Calculated properties

Hf-site Lu adjacent to a vacancy on the O sublattice in monoclinic hafnium dioxide (oxygen site having 3 hafnium neighbours, mean distance 2.08 Å, excess of spin-up over spin-down worth 0 μB at charge +1 and 1 μB at charge 0, charge 0 relaxed to a metastable form) was studied in HSE, where its donor level (+/0) above Ev equals 3.97 eV and its donor level (+/0) below Ec equals 1.75 eV.
Within HSE, O-site N adjacent to an interstitial H atom in beta-gallia (No. 12) (oxygen site having 3 gallium neighbours, mean distance 1.87 Å, excess of spin-up over spin-down worth 0 μB at charge +2 and 1 μB at charge +1, charge +1 relaxed to a metastable form) (remark: a lower electronic state was found; one charge is never the lowest (negative U); the pair isn't bound at some charges; from an extrapolated curve; such barriers missed their lab check, and real ones can be far lower) is found to have a height of the crossing point above the initial-state minimum in the configuration coordinate diagram, electron capture at q = +2 of 0.14 eV and an Eb (Marcus), electron capture, q = +2 of 0.01 eV.